| compound | symmetry | system | method | remark | magnetic moment per atom [Bohr magnetons per atom] |
|---|---|---|---|---|---|
| VFeRhPt | Pmmm | +0.5% uniaxial strain parallel to [001] | r2SCAN+rVV10 | doubtful | 0.4 |
| Ti2VCN2 | Cm | - | DFT-HSE06 | - | 0.3 |